Calculated properties

Task: estimate the GGA-PBEsol result for the band of the scissor of NH2 bonded to Hf and Si (one mode per cell) at the reacting site after the step N-Hf(NH2)(NMe2)2* + NH3 → N-Hf(NH2)2(NMe2)* + HNMe2 (earlier: Hf(NMe2)4 binds at N-H and loses NMe2 as HNMe2, then NH3 replaces the grafted group's NMe2 with NH2, releasing HNMe2) on β-Si$_{3}$N$_{4}$(0001) with NH$_{2}$ and NH coverages of 6.0 and 6.0 nm⁻² (in-plane cell area of 1.5 nm²) (remark: not checked against measurements; another conformer than in r2SCAN+rVV10; the product may have lower forms).
Answer: integrated IR absorption intensity per cell, polarised along the surface normal 4.6 km/mol

Q: What does rev-vdW-DF2 give for the band of the bend of SiH bonded to three Si (4 modes per cell) at the reacting site after the step Si-H* + Hf(NEt2)4 → Si-Hf(NEt2)3* + HNEt2 on Si(100)-(2×1), with one H on each dimer atom (1.2 nm² cell) (remark: not checked against measurements; the product may have lower forms)?
A: The integrated IR absorption intensity per cell, polarised along the surface normal is 0.6 km/mol.

Task: estimate the r²SCAN+rVV10 result for the band of the antisymmetric N-C stretch of CH3 bonded to N (mixed with the bend of OH bonded to two Al; rock of CH3 bonded to N; one mode per cell) at the reacting site before the step O-H* + O-SiMe2(NMe2)* → (O)2SiMe2* + HNMe2 (earlier: SiMe2(NMe2)2 binds at O-H and loses NMe2 as HNMe2) on hydroxylated α-Al2O3(0001), with 15.3 bridging OH per nm² (1.4 nm² cell) (remark: not checked against measurements).
Answer: integrated IR absorption intensity per cell, polarised along the surface normal 0.1 km/mol

Task: estimate the GGA-PBEsol result for the band of the symmetric C-H stretch of CH3 bonded to C (2 modes per cell) at the reacting site before the step ZnEt* → Zn* + Et* (earlier: ZnEt2 dissociates at its bond to Et) on bare Ru(0001) (1.0 nm² cell) (remark: not checked against measurements).
Answer: integrated IR absorption intensity per cell, polarised along the surface normal 20 km/mol

Task: estimate the GGA-PBEsol result for the band of the bend of OH bonded to Ga and In (mixed with the scissor of SiH2 bonded to two O; the 2nd highest in wavenumber of 5 such; one mode per cell) at the reacting site after the step O-SiH2(NEt2)* + H2O → O-SiH2(OH)* + HNEt2 (earlier: SiH2(NEt2)2 binds at O-H and loses NEt2 as HNEt2) on amorphous InGaZnO4 with 6.9 OH per nm² (1.2 nm² cell) (remark: not checked against measurements; one small patch, and a learned potential made the glass; the product may have lower forms; rough, from few k-points).
Answer: per-cell infrared absorption intensity summed over x and y in the surface plane 520 km/mol

Task: estimate the rev-vdW-DF2 result for the band of the Si-O stretch of OH bonded to Hf and Si (one mode per cell) at the reacting site after the step O-H* + Hf(OEt)4 → O-Hf(OEt)3* + EtOH on low-cristobalite SiO$_{2}$(101) (single-silanol coverage: 4.9 nm⁻²) (in-plane cell area of 1.6 nm²) (remark: not checked against measurements; the product may have lower forms).
Answer: integrated IR absorption intensity per cell, polarised along the surface normal 63 km/mol

Task: estimate the rev-vdW-DF2 result for the band of the umbrella of CH3 bonded to Ir (one mode per cell) at the reacting site before the step Me* → CH2* + H* (earlier: Me is adsorbed alone) on pristine Ir(111) (in-plane cell area of 1.0 nm²) (remark: not checked against measurements).
Answer: integrated IR absorption intensity per cell, polarised along the surface normal 0.0 km/mol

Q: What does r²SCAN+rVV10 give for the band of the Si-C stretch of CH3 bonded to Mg and Si (mixed with the symmetric Si-C stretch of CH3 bonded to Si; one mode per cell) at the reacting site after the step SiMe3(NMe2) → SiMe3* + NMe2* on MgO(100), clean surface (in-plane cell area of 1.4 nm²) (remark: not checked against measurements; the product may have lower forms)?
A: The integrated IR absorption intensity per cell, polarised along the surface normal is 4.0 km/mol.